Simulation summary

| crystal | space group | case | method | remark | magnetic moment per atom [μB/atom] |
|---|---|---|---|---|---|
| orthorhombic Fe₄NiAl₃ | No. 65 | - | MS-PBEl | doubtful | 0.01 |
| monoclinic potassium tetrachloroferrate(III) (KFeCl₄) | No. 14 | - | r2SCAN | - | 0.83 |
| cubic PrVO₃ | No. 221 | - | MS-PBEl | - | 0.80 |
| tetragonal Ti₅Mn₄Cu | No. 123 | - | WC | doubtful | 0.20 |
| hexagonal SmCuSi | No. 194 | - | HSEsol | - | 1.71 |
| hexagonal UHg₂ | No. 191 | - | MS-B86bl | - | 1.10 |
| CrRh₈ | - | (100) surface slab, about 8 Å thick ({110} on the underlying cubic axes), with Co for the outermost Rh | LDA | doubtful | 0.58 |
| trigonal RbFeO₆I | No. 149 | (112̄0) facet, 10.1 Å film | PBEsol | - | 0.33 |